crystal	space group	case	theory	remark	result
reaction Al(CH3)2Cl* → Al(CH3)Cl* + CH3* on Al-terminated RuAl(100) precovered with 1.9 chd per nm²	-	1.61 nm² cell, chd: 1,3-cyclohexadiene	r2SCAN+rVV10//rev-vdW-DF2	the same calculation in rev-vdW-DF2 missed its lab check on clean surfaces' barriers; the clean surface's cell may differ in width	difference in gas-referenced transition-state energy between the covered and clean surfaces (covered − clean) -0.13 eV
bare GaAs(110)	-	surface Ga atom (bonded to 2 As, and to O of the adsorbate; 0.6 Å below the adsorbate-free surface's top heavy atom) beside adsorbed atomic O, coverage 0.74 per nm²	r2SCAN ΔSCF on r2SCAN+rVV10 geometries	its lab check passed, but had no case like this; its calibration, in a metal, may not carry over; a bond of the surface opens	Ga 2p3/2 core-level binding energy (CLBE, from the surface's pre-adsorption vacuum level, aligned to one measured peak) 1122.13 eV
atomically adsorbed chlorine on F-covered NbSi₂(101̄2) (Si-terminated, initial F coverage 13.7 per nm²)	-	cell cross-section 1.53 nm^2	rev-vdW-DF2	the surface itself rearranges; may include a further rebuilding of the surface	minimum bond length from adsorbed-species chlorine to surface silicon 2.17 Å
Ag at the coincidence interface of Rh(111) with Si-terminated 3C-SiC(111)	-	one solute atom per 0.75 nm², matched at 4:3 surface cells, rotated by 30°, SiC strained by 0.7% and 0.7%	RPBE	not checked against measurements; an idealized interface, with no sites tried inside the SiC	solute binding energy at the most stable site relative to a substitutional site in bulk Rh, negative if bound -0.36 eV
H transfer to the surface, SiH₃OC(CH₃)(CHC(CH₃)(O))* → SiH₂OC(CH₃)(CHC(CH₃)(O))* + H*, on Rh(100)	-	-	rev-vdW-DF2	this method missed its lab check; it probably has a faster way to split; no saddle, as the path falls straight to the products; a reactant or product has no intact minimum; further bonds break past the saddle	maximum energy along the proposed reaction path, relative to the gas-phase reactant -1.05 eV
the reaction Ti(N(CH3)2)3(Cp)* → Ti(N(CH3)2)3* + (Cp)* on Si-terminated C54-TiSi2(111) precovered with 3.3 N(CH3)2 per nm²	-	1.82 nm² cell	rev-vdW-DF2	this method missed its lab check on clean surfaces' barriers	activation energy from the adsorbed reactant 2.41 eV; transition-state energy referenced to the vapor-phase reactant 1.71 eV
hydroxyl-covered monoclinic HfO₂(1̄11) with OH densities of 2.3 nm⁻² (terminal) and 2.3 nm⁻² (bridging)	-	surface Hf atom (bonded to 6 O, and to Cl of the adsorbate; 1.5 Å below the adsorbate-free surface's top heavy atom; one of 2 alike) beside reacted WCl6 (split into Cl5W (on Hf and O) and Cl (on Hf)), θ = 0.76 nm⁻²	HSE06 ΔSCF on r2SCAN+rVV10 geometries	its lab check passed, but had no case like this; other products may be lower; less sure for a transition metal in a compound	Hf 4f7/2 chemical shift referenced to the substrate's own Hf 4f7/2 line 0.07 eV
rutile GeO2	P42/mnm	Sb on Ge's site next to Si on Ge's site, charge +1, atom: Sb with 6 O at 1.95 to 1.96 Å, part of the defect	HSE06 ΔSCF on r2SCAN geometries	such values missed their lab check, which had only other elements	Sb 3d BE shift referenced to the antimony-on-germanium defect with charge +1 0.02 eV
amorphous Ga-Zn oxide (Ga:Zn = 1:1)	-	O atom (bonded to 1 Ga and 2 Zn; 2.61 Å from the defect) at interstitial H (charge +1; as a hydroxyl; nearest metals Ga at 2.4 Å, Ga at 2.5 Å, Ga at 2.6 Å, Zn at 2.9 Å and Zn at 3.1 Å)	r²SCAN	such values missed their lab check; a learned potential made the glass; includes a lasting rearrangement of the glass; the sign means little, as η is near 1	NQCC C_Q for ¹⁷O -4.62 MHz; quadrupolar asymmetry 0.90
amorphous gallium-zinc oxide (5:1 Ga:Zn)	-	Ga atom (neighbours O at 1.84, 1.87, 1.92, 1.97 and 2.06 Å; nearest metal Ga at 2.76 Å; 4.27 Å from the defect) at interstitial H (charge 0; as unbonded H; nearest metals Zn at 2.4 Å, Ga at 2.6 Å, Ga at 2.7 Å, Ga at 2.7 Å and Ga at 2.8 Å)	LAK on r2SCAN geometries	a learned potential made the glass; this form is never the stable one in HSE06	integrated s spin density within the atom's PAW sphere 0.002 electrons; α minus β p-electron population in the atom's PAW sphere 0.002 electrons; net spin of d character in the atom's projector augmented-wave sphere 0.001 electrons
amorphous In-Ga oxide (In:Ga = 1:5)	-	O atom (bonded to 3 Ga; 3.84 Å from the defect) at an O vacancy (charge +2; the missing O was bonded to 1 In and 2 Ga; nearest metals Ga at 2.4 Å, Ga at 2.6 Å, In at 2.6 Å, In at 3.0 Å and Ga at 3.1 Å)	LAK on r2SCAN geometries	such values missed their lab check; a learned potential made the glass; includes a lasting rearrangement of the glass	NQCC C_Q for ¹⁷O 3.81 MHz
SiBrCl adsorbed on Sc/Si-terminated ScSi(010) (axes c < a < b)	-	-	rev-vdW-DF2	this method missed its lab check; some starts fell apart, so it may be short-lived	formation energy relative to HCl(g), SiH₄(g), HBr(g) and H₂(g) -3.53 eV
amorphous indium-zinc oxide (1:5 In:Zn)	-	Zn atom (bonded to 3 O and 1 H; to 4 O without the defect; 1.67 Å from the defect) at an O vacancy with one H 2.3 Å away (charge -1; as H on metal; the missing O was bonded to 1 In and 4 Zn; the metals nearest to the vacant site are Zn at 1.5 Å, Zn at 1.7 Å, Zn at 2.0 Å, Zn at 2.4 Å and In at 2.4 Å)	r²SCAN	not checked against measurements; a learned potential made the glass; it may ionize in a larger cell; metals trap two of the electrons, and in HSE06 such forms are almost never as stable as charge +1; without the cell's charged background, about 0.2 eV higher per unit of positive charge; with the core hole its sign may differ	initial-state Zn 1s core-level shift (CLS) from the mean Zn binding energy in the defect-free film 0.79 eV; Zn 1s binding energy shift without final-state effects, relative to the same atom in the absence of the defect 0.55 eV
hydroxylated α-Al2O3(0001), with 15.3 bridging OH per nm²	-	band of the bend of OH bonded to three Al (the higher in wavenumber of 2 such; one mode per cell) at the reacting site after the step O-SiMe3* + Al2Me6 → O-Al2Me5* + SiMe4 (earlier: SiMe3(NMe2) binds at O-H and loses NMe2 as HNMe2), 1.4 nm² cell	GGA-PBEsol	not checked against measurements; the product may have lower forms	infrared intensity per cell for polarization perpendicular to the surface 23 km/mol
4H-SiC	P6₃mc	beryllium replacing silicon (Be(Si)), 4H polytype, charge -2, C3v symmetry, local vibrational mode: the 3rd highest of 3, mostly of atoms other than the defect's Be, 2-fold degenerate, in a phonon gap	HSE06 at r2SCAN's lattice	its lab check passed, but had no case like this	vibrational frequency in the harmonic approximation 664 cm-1
Ge dangling bond with three O back-bonds plus an added F atom near the interface between GeO₂ and Ge(001)	-	distance from interface 2 into the amorphous GeO₂: 3.6 Å	HISS	one site in one model; shallow levels aren't counted; a lower structure may be missing	most stable charge state over the full Ge bandgap 0.00 e
InGaZnO₄	P2/m	tungsten–vacancy complex (W(In)–V(In)), Ga and Zn ordered in rows, charge -1, spin 1/2, on the In site with 6 O at a mean 2.19 Å and the In site with 6 O at a mean 2.19 Å, about C1 symmetry, nucleus: O with 1 W at 2.03 Å, 1 Zn at 2.03 Å and 2 In at 2.21 to 2.27 Å, 2.03 Å from the atom with the most spin	PBEsol on HSE06 geometries	sensitive to the k-mesh	isotropic hyperfine parameter a for ¹⁷O -6.33 MHz; ¹⁷O anisotropic HFCC A_aniso (A∥ = A_iso + 2A_aniso) -4.83 MHz; ¹⁷O quadrupole coupling constant -0.66 MHz; Voronoi spin population of the atom 0.048 electrons
vapor-phase ligand metathesis of ReF₆ with Al(C₂H₅)₃ giving Re(C₂H₅)F₅ and Al(C₂H₅)₂F	-	-	transition-state theory with Eckart tunneling on ωB97M-V//ωB97X-D3(BJ)	not checked against measurements; strong spin-orbit coupling is left out	log10 k_HPL at 100 °C (k in cm³/molecule/s) -18.2; log10 k_HPL at 200 °C (k in cm³/molecule/s) -17.7; log10 k_HPL at 300 °C (k in cm³/molecule/s) -17.3; log10 k_HPL at 400 °C (k in cm³/molecule/s) -17.0
vapor-phase ligand metathesis of Ti(CH₃)Cl₃ with Zn(C₂H₅)₂ giving Ti(C₂H₅)(CH₃)Cl₂ and Zn(C₂H₅)Cl	-	-	r2SCAN-D4//ωB97X-D3(BJ)	not checked against measurements; the saddle lies below the separated products; part of the path wasn't followed, so the barrier may be higher	enthalpy change from the separated reactants to the singlet activated complex at 298 K -0.8 kJ/mol
2H-WS₂	P6₃/mmc	chlorine replacing sulfur (Cl(S)), net magnetization 0 μB (q = +1), 1 μB (q = 0)	r2SCAN + one-dimensional multiphonon theory with HSE06 coupling	from an extrapolated curve; near or past the s-wave limit, so it only shows fast capture; such values missed their lab check badly, and real capture can be far faster	direct multiphonon-emission cross section for conduction-band electron capture at 300 K, q = +1 1.8e-13 cm²
the aqueous cleavage of the Ge-O bond of Ge(OH)3-OH by OH⁻	-	3 further explicit waters, etchant at 1 mol/L, associative path	ωB97M-V/SMD//B3LYP-D4	this method missed its lab check	gas-phase ΔEel part of the activation Gibbs energy at 25 °C 47.9 kJ/mol; continuum solvation contribution to the Gibbs energy of activation at 25 °C 4.8 kJ/mol; zero-point vibrational energy (ZPVE) contribution to the Gibbs energy of activation at 25 °C -8.7 kJ/mol; thermal enthalpy contribution to ΔG‡ at 25 °C -1.3 kJ/mol; entropic barrier −TΔS‡ at 25 °C 0.7 kJ/mol
Si on Ga's site with added H near the interface of Al2O3 on GaN(0001)	-	0.9 Å into the GaN from interface 1, the Ga face, (0001), of GaN against Al2O3	HSE	one site in one model; the passivant doesn't stay bonded at the defect; not checked against measurements	detachment energy of hydrogen as a free atom, with the charge state staying at +1 -0.33 eV; binding energy relative to an isolated H atom (positive if bound) with the Fermi level at the valence band maximum of GaN 3.92 eV; H removal energy referenced to the free atom at EF = (Ec + Ev)/2 of GaN (positive if bound) 2.31 eV
hydrogen interstitial (H_i) in a-In-Ga-Sn-O with In:Ga:Sn = 4:1:1	-	average over samples	HISS	a learned potential made the glass; not checked against measurements; some of its traps are shallow in r2SCAN, and may ionise in a larger cell	(+1/-1) charge transition level below the conduction band minimum, between the most stable site of each charge state -0.51 eV
first intermediate in the aqueous cleavage of the Si-Si bond of Si(OH)3-Si(GeH3)3 (a cluster model of SiGe) by F⁻	-	3 further explicit waters, etchant at 1 mol/L, associative path; at this point: adduct	ωB97M-V/SMD//B3LYP-D4	-	Wiberg bond index of the Si–Si bond to the leaving group 0.82; intrinsic atomic orbital (IAO) charge on the Si center 1.61 e; q_IAO(leaving Si) -0.15 e; Wiberg index of the Si–F bond just formed 0.40
amorphous gallium-zinc oxide (2:1 Ga:Zn)	-	Ga atom (with a share of the trapped electrons; neighbours O at 1.94, 1.94 and 2.23 Å; H at 1.76 Å; nearest metal Ga at 2.50 Å; 1.74 Å from the defect) at an O vacancy with one H 3.0 Å away (charge -1; as H on metal; the missing O was bonded to 2 Ga and 2 Zn; the metals nearest to the vacant site are Ga at 1.1 Å, Ga at 1.7 Å, Zn at 2.5 Å, Ga at 3.2 Å and Zn at 3.4 Å)	r²SCAN	a learned potential made the glass; metals trap two of the electrons; includes a lasting rearrangement of the glass	excess s-electron population in the atomic sphere over that of the same atom in the absence of the defect 0.10
initially bare Ru(10-10), after adsorbing 6.5 I per nm²	-	removal of one surface atom as RuI3(g), 0.92 nm² cell	RPBE//r2SCAN+rVV10	not checked against measurements; an upper bound; its electronic state is in doubt; r2SCAN+rVV10's magnetism here may be an artefact	lowest removal energy found among the sites, with any ligands supplied by the surface 5.98 eV
a shorted capacitor of tetragonal (P4mm) PbZr0.5Ti0.5O3 (001) between TiC(001) electrodes	-	16 cation planes thick, ending in (Zr,Ti)O2 below and PbO above, ordered alloy, rock-salt TiC strained to fit the film, abrupt single-domain model	RPBE on r2SCAN+rVV10 geometries	not checked against measurements; the electrode is strained by up to 7.7%	[E(P↑) − E(P↓)]/A 0.26 J m-2
hydroxylated wurtzite ZnO(101̄0) bearing terminal OH, bridging OH and H₂O at 3.0, 3.0 and 3.0 per nm² respectively	-	C atom (in C9H24HfN3; bonded to 3 H and N; 2.5 Å above the adsorbate-free surface's top heavy atom) of the adsorbed product of the step O-H* + Hf(NEtMe)4 → O-Hf(NEtMe)3* + HNEtMe, θ = 0.75 nm⁻²	HSE06 ΔSCF on r2SCAN+rVV10 geometries	not checked against measurements; the product may have lower forms	C 1s binding-energy shift relative to gas-phase Hf(NEtMe)4 (C bonded to 3 H and N), averaged over 4 atoms of this kind -0.56 eV
HfSiO4	I41/amd	N on O's site, net spin 1 μB at charge +2 and 0 μB at charge +1, in a metastable form at charge +2	HISS + one-dimensional multiphonon theory with HSE06 coupling	one charge is never the lowest (negative U); the same atoms are lower as another defect; the spin is unsure; such values missed their lab check badly, and real capture can be far faster	direct non-radiative multiphonon capture cross-section for holes at 300 K, defect initially in charge state +1 3e-18 cm²
OH-terminated α-cristobalite SiO₂(101) bearing 4.9 single Si–OH groups per square nanometer	-	O atom (in C2H6GaO3; bonded to 2 O) of the adsorbed product of the step O-GaMe2* + O3 → O-GaMe(OOOMe)* (earlier: GaMe3 binds at O-H and loses Me as CH4), θ = 0.61 nm⁻²	HSE06 ΔSCF on r2SCAN+rVV10 geometries	not checked against measurements; the product may have lower forms; less sure, as electrons probably drifted into a level that the hole pulls down	oxygen 1s core-level binding-energy shift relative to O bonded to 2 O in gaseous O₃ -7.32 eV
amorphous In-Ga-Zn oxide (In:Ga:Zn = 2:3:1)	-	O atom (bonded to 2 In and 1 Ga; 2.93 Å from the defect) at an O vacancy with one H 3.0 Å away (charge -1; as H on metal; the missing O was bonded to 2 Ga and 1 Zn; the metals nearest to the vacant site are Zn at 1.8 Å, In at 2.0 Å, In at 2.5 Å, Ga at 3.3 Å and Ga at 3.5 Å)	HSE06 on r2SCAN geometries	such values missed their lab check; a learned potential made the glass; metals trap two of the electrons, and in HSE06 such forms are almost never as stable as charge +1; includes a lasting rearrangement of the glass	NQCC C_Q for ¹⁷O 4.72 MHz
TiAlN₂	I4₁/amd	cadmium diffusing by the vacancy mechanism, ordered-alloy cell, substitutional defect at N as a complex with a N monovacancy	r²SCAN	-	Bader charge of Cd in the lowest-energy configuration -1.44 e; μ(Cd) in the lowest-energy state 0.01 μB; defect-induced volume change upon relaxation, lowest-energy state 19.1 Å³; shortest Cd-Al distance in the lowest-energy state 2.25 Å; shortest Cd-Ti distance in the lowest-energy state 2.40 Å; shortest Cd-N distance in the lowest-energy state 2.81 Å